DFT results

Q: What does PET-OMAD-S (machine-learned potential) give for Au2C3SeS2 (space group P-1)?
A: The arithmetic mean of the Voigt and Reuss shear moduli is 11.68 GPa, the E_Hill is 29.95 GPa, the ω_max(Γ) of the simulation cell is 1480 1/cm, the Poisson's ratio (Hill) is 0.282, the isotropic aggregate VP is 2.415 km/s and the transverse acoustic velocity vT in polycrystalline form is 1.331 km/s.

Task: estimate the SevenNet-0 (machine-learned potential) result for trigonal Ba3TaTi2O9 (space group #164).
Answer: arithmetic mean of the Voigt and Reuss shear moduli 79.19 GPa, E_Hill 201.2 GPa, ω_max(Γ) of the simulation cell 646.9 1/cm, energy of mixing ΔE_mix (reference states: BaTiO3 and BaTaO3, both in space group Pm-3m) -44.05 meV/atom, Poisson's ratio (Hill) 0.270 and isotropic aggregate VP 6.085 km/s

Task: estimate the PET-OMat-S (machine-learned potential) result for monoclinic CaY5Se6 (space group #12).
Answer: arithmetic mean of the Voigt and Reuss shear moduli 25.69 GPa, E_Hill 68.69 GPa, Poisson's ratio (Hill) 0.337, isotropic aggregate VP 4.371 km/s, transverse acoustic velocity vT in polycrystalline form 2.167 km/s and Debye temperature from elastic constants 250.2 K

Q: What does PET-OMAD-S (machine-learned potential) give for tetragonal BeCu2SiTe4 (space group #121)?
A: The arithmetic mean of the Voigt and Reuss shear moduli is 29.14 GPa, the E_Hill is 75.13 GPa, the stiffness matrix element C11 is 84.46 GPa, the stiffness matrix element C12 is 45.93 GPa, the stiffness matrix element C13 is 46.44 GPa and the stiffness matrix element C33 is 88.10 GPa.

Task: estimate the PET-MAD-S 1.6 (machine-learned potential) result for Ca3PtAl3Sn2 (space group P-62m).
Answer: arithmetic mean of the Voigt and Reuss shear moduli 41.18 GPa, E_Hill 101.2 GPa, stiffness matrix element C11 100.8 GPa, stiffness matrix element C12 31.69 GPa, stiffness matrix element C13 45.34 GPa and stiffness matrix element C33 116.8 GPa

Q: What does MACE-MPA-0 (machine-learned potential) give for SrAg2GaGe (space group I4mm)?
A: The arithmetic mean of the Voigt and Reuss shear moduli is 23.31 GPa, the E_Hill is 61.21 GPa, the stiffness matrix element C11 is 92.91 GPa, the stiffness matrix element C12 is 25.23 GPa, the stiffness matrix element C13 is 45.91 GPa and the stiffness matrix element C33 is 70.90 GPa.

Q: What does PET-MAD-S 1.6+D3(BJ) (machine-learned potential) give for monoclinic ordered In0.75Ga0.25Te0.25Se0.5S0.25 (space group #10)?
A: The arithmetic mean of the Voigt and Reuss shear moduli is 16.64 GPa, the E_Hill is 42.03 GPa, the ω_max(Γ) of the simulation cell is 275.8 1/cm, the energy of mixing ΔE_mix (reference states: Ga4TeSe2S and In4TeSe2S, both in space group P2/m) is 27.30 meV/atom and the Poisson's ratio (Hill) is 0.263.

Task: estimate the SevenNet-0 (machine-learned potential) result for tetragonal Ta5Mo4Ni (space group #123).
Answer: arithmetic mean of the Voigt and Reuss shear moduli 35.05 GPa, E_Hill 100.0 GPa, stiffness matrix element C11 281.5 GPa, stiffness matrix element C12 200.2 GPa, stiffness matrix element C13 201.3 GPa and stiffness matrix element C33 279.5 GPa

Task: estimate the DFT (PBEsol) result for tetragonal Ga2SnTe (space group #122).
Answer: arithmetic mean of the Voigt and Reuss shear moduli 23.54 GPa, E_Hill 59.72 GPa, stiffness matrix element C11 64.03 GPa, stiffness matrix element C12 33.69 GPa and stiffness matrix element C13 31.51 GPa

Task: estimate the MACE-MPA-0 (machine-learned potential) result for VGaO3 (space group Cmcm) (remark: not the ground state).
Answer: arithmetic mean of the Voigt and Reuss shear moduli 49.72 GPa, E_Hill 135.0 GPa, Poisson's ratio (Hill) 0.358, isotropic aggregate VP 6.500 km/s, transverse acoustic velocity vT in polycrystalline form 3.058 km/s and Debye temperature from elastic constants 467.4 K

Task: estimate the PET-OMat-S (machine-learned potential) result for tetragonal VW8 (space group #139).
Answer: arithmetic mean of the Voigt and Reuss shear moduli 127.9 GPa, E_Hill 333.4 GPa, stiffness matrix element C11 470.6 GPa, stiffness matrix element C12 188.6 GPa, stiffness matrix element C13 188.2 GPa and stiffness matrix element C33 472.9 GPa

Q: What does PET-OMat-S+D3(BJ) (machine-learned potential) give for monoclinic ordered Hf0.5Zr0.5S0.5Se1.5 (space group #8)?
A: The arithmetic mean of the Voigt and Reuss shear moduli is 27.13 GPa, the E_Hill is 65.73 GPa and the Poisson's ratio (Hill) is 0.211.

Task: estimate the EAM (force field) result for CoPt2Cu2 (space group R3m).
Answer: arithmetic mean of the Voigt and Reuss shear moduli 49.78 GPa, E_Hill 136.5 GPa, stiffness matrix element C11 274.6 GPa, stiffness matrix element C12 153.3 GPa, stiffness matrix element C13 118.9 GPa and stiffness matrix element C33 263.9 GPa

Q: What does EAM (force field) give for orthorhombic Co2Cu4AgAl (space group #25)?
A: The arithmetic mean of the Voigt and Reuss shear moduli is 27.18 GPa, the E_Hill is 75.16 GPa, the ω_max(Γ) of the simulation cell is 289.5 1/cm, the Poisson's ratio (Hill) is 0.383, the isotropic aggregate VP is 4.221 km/s and the transverse acoustic velocity vT in polycrystalline form is 1.840 km/s.

Task: estimate the MACE-MPA-0 (machine-learned potential) result for tetragonal Ti5PtZn2 (space group #139).
Answer: arithmetic mean of the Voigt and Reuss shear moduli 24.64 GPa, E_Hill 69.41 GPa, Poisson's ratio (Hill) 0.408, isotropic aggregate VP 4.645 km/s, transverse acoustic velocity vT in polycrystalline form 1.828 km/s and Debye temperature from elastic constants 245.3 K

Task: estimate the EAM (force field) result for Ta6Mo3W2Co (space group Immm).
Answer: arithmetic mean of the Voigt and Reuss shear moduli 80.10 GPa, E_Hill 212.6 GPa, ω_max(Γ) of the simulation cell 229.5 1/cm, energy of mixing ΔE_mix (reference states: Ta6Mo5Co and Ta6W5Co, both in space group Immm) 1.884 meV/atom, Poisson's ratio (Hill) 0.327 and isotropic aggregate VP 4.543 km/s

Task: estimate the EAM (force field) result for tetragonal Au4Cu3 (space group #139) (remark: doubtful: it relaxed to a cell whose proportions differ from the given one's by over 8%).
Answer: arithmetic mean of the Voigt and Reuss shear moduli 35.47 GPa, E_Hill 100.2 GPa, stiffness matrix element C11 233.4 GPa, stiffness matrix element C12 145.7 GPa, stiffness matrix element C13 184.0 GPa and stiffness matrix element C33 214.4 GPa

Task: estimate the PET-MAD-S 1.6 (machine-learned potential) result for tetragonal ordered Rh3Mg2In0.5Ga0.5 (space group #139).
Answer: arithmetic mean of the Voigt and Reuss shear moduli 76.94 GPa, E_Hill 192.8 GPa, ω_max(Γ) of the simulation cell 331.4 1/cm, energy of mixing ΔE_mix (reference states: Rh3Mg2In and Rh3Mg2Ga, both in space group P4/mmm) 18.40 meV/atom, Poisson's ratio (Hill) 0.253 and isotropic aggregate VP 5.256 km/s

Q: What does MACE-MPA-0 (machine-learned potential) give for trigonal Pd9SnPb2 (space group #164)?
A: The arithmetic mean of the Voigt and Reuss shear moduli is 50.00 GPa, the E_Hill is 134.1 GPa, the ω_max(Γ) of the simulation cell is 174.4 1/cm, the energy of mixing ΔE_mix (reference states: Pd3Sn and Pd3Pb, both in space group Pm-3m) is -0.620 meV/atom, the Poisson's ratio (Hill) is 0.341 and the isotropic aggregate VP is 4.160 km/s.

Task: estimate the MACE-MPA-0 (machine-learned potential) result for Sc8Te5S3Se2 (space group P1).
Answer: arithmetic mean of the Voigt and Reuss shear moduli 32.62 GPa, E_Hill 79.99 GPa, ω_max(Γ) of the simulation cell 263.4 1/cm, energy of mixing ΔE_mix (reference states: Sc4Te4Se and Sc4S4Se, both in space group C2/m) 41.18 meV/atom, Poisson's ratio (Hill) 0.226 and isotropic aggregate VP 4.398 km/s

Q: What does PET-OMat-S (machine-learned potential) give for tetragonal AgZnCdAlS4 (space group #82)?
A: The arithmetic mean of the Voigt and Reuss shear moduli is 23.41 GPa, the E_Hill is 62.44 GPa, the ω_max(Γ) of the simulation cell is 412.2 1/cm, the energy of mixing ΔE_mix (reference states: AgZn2AlS4 and AgCd2AlS4, both in space group I-42m) is -1.663 meV/atom, the Poisson's ratio (Hill) is 0.333 and the isotropic aggregate VP is 4.776 km/s.

Task: estimate the SevenNet-l3i5 (machine-learned potential) result for tetragonal Ba2Zn (space group #140).
Answer: arithmetic mean of the Voigt and Reuss shear moduli 7.83 GPa, E_Hill 20.56 GPa, stiffness matrix element C11 28.54 GPa, stiffness matrix element C12 18.24 GPa, stiffness matrix element C13 9.74 GPa and stiffness matrix element C33 32.38 GPa

Task: estimate the HSE06+D3 result for orthorhombic H2HgNBr (space group #51).
Answer: arithmetic mean of the Voigt and Reuss shear moduli 9.92 GPa, E_Hill 26.82 GPa, Poisson's ratio (Hill) 0.352, isotropic aggregate VP 2.704 km/s, transverse acoustic velocity vT in polycrystalline form 1.292 km/s and Debye temperature from elastic constants 169.7 K

Task: estimate the PET-MAD-S 1.6 (machine-learned potential) result for rhombohedral ordered Pb2BiI0.75Br0.25 (space group #166).
Answer: arithmetic mean of the Voigt and Reuss shear moduli 12.53 GPa, E_Hill 33.09 GPa, stiffness matrix element C11 50.24 GPa, stiffness matrix element C12 18.16 GPa, stiffness matrix element C13 25.05 GPa and stiffness matrix element C33 39.60 GPa

Q: What does PET-OMat-S (machine-learned potential) give for tetragonal Mg4PtCu (space group #97)?
A: The arithmetic mean of the Voigt and Reuss shear moduli is 27.20 GPa, the E_Hill is 71.63 GPa, the stiffness matrix element C11 is 90.41 GPa, the stiffness matrix element C12 is 70.62 GPa, the stiffness matrix element C13 is 35.97 GPa and the stiffness matrix element C33 is 120.5 GPa.

Q: What does PET-OMat-S (machine-learned potential) give for monoclinic TiV5Co5Ir (space group #8)?
A: The arithmetic mean of the Voigt and Reuss shear moduli is 42.57 GPa, the E_Hill is 118.7 GPa, the ω_max(Γ) of the simulation cell is 296.7 1/cm, the energy of mixing ΔE_mix (reference states: Ti6Co5Ir and V6Co5Ir, both in space group Immm) is 8.300 meV/atom, the Poisson's ratio (Hill) is 0.394 and the isotropic aggregate VP is 5.321 km/s.

Task: estimate the MACE-MPA-0 (machine-learned potential) result for orthorhombic FeCoB (space group #46).
Answer: arithmetic mean of the Voigt and Reuss shear moduli 150.3 GPa, E_Hill 373.0 GPa, ω_max(Γ) of the simulation cell 509.6 1/cm, energy of mixing ΔE_mix (reference states: Fe2B and Co2B, both in space group I4/mcm) -25.49 meV/atom, Poisson's ratio (Hill) 0.240 and isotropic aggregate VP 7.459 km/s

Q: What does r2SCAN meta-GGA give for CoTeO3 (space group Pnma) (remark: not the ground state)?
A: The arithmetic mean of the Voigt and Reuss shear moduli is 53.23 GPa, the E_Hill is 135.6 GPa, the largest atomic spin magnetic moment is 2.634 μB, the Poisson's ratio (Hill) is 0.273, the isotropic aggregate VP is 5.132 km/s and the transverse acoustic velocity vT in polycrystalline form is 2.867 km/s.

Task: estimate the r2SCAN meta-GGA result for orthorhombic Pb3CdTe4 (space group #65).
Answer: arithmetic mean of the Voigt and Reuss shear moduli 21.54 GPa, E_Hill 55.59 GPa, Poisson's ratio (Hill) 0.291, isotropic aggregate VP 3.061 km/s, transverse acoustic velocity vT in polycrystalline form 1.663 km/s and Debye temperature from elastic constants 171.9 K

Q: What does HSE06 hybrid DFT give for rhombohedral Au3TaSe3S (space group #160)?
A: The arithmetic mean of the Voigt and Reuss shear moduli is 17.45 GPa, the E_Hill is 44.29 GPa, the energy of mixing ΔE_mix (reference states: Au3TaSe4 and Au3TaS4, both in space group P-43m) is -2.878 meV/atom, the Poisson's ratio (Hill) is 0.269, the isotropic aggregate VP is 2.675 km/s and the transverse acoustic velocity vT in polycrystalline form is 1.503 km/s.

Q: What does PET-OMat-S (machine-learned potential) give for Ni6Si7Ge (space group Pm)?
A: The arithmetic mean of the Voigt and Reuss shear moduli is 45.00 GPa, the E_Hill is 122.8 GPa, the ω_max(Γ) of the simulation cell is 400.5 1/cm, the energy of mixing ΔE_mix (reference states: Ni3Si4 and Ni3Ge4, both in space group R-3m) is 16.91 meV/atom, the Poisson's ratio (Hill) is 0.364 and the isotropic aggregate VP is 6.157 km/s.

Q: What does MACE-MPA-0 (machine-learned potential) give for monoclinic Sc6InGaAl4N12 (space group #8)?
A: The arithmetic mean of the Voigt and Reuss shear moduli is 54.46 GPa, the E_Hill is 145.8 GPa, the ω_max(Γ) of the simulation cell is 721.3 1/cm, the energy of mixing ΔE_mix (reference states: Sc3GaAl2N6 and Sc3InAl2N6, both in space group P3m1) is -3.845 meV/atom, the Poisson's ratio (Hill) is 0.339 and the isotropic aggregate VP is 7.596 km/s.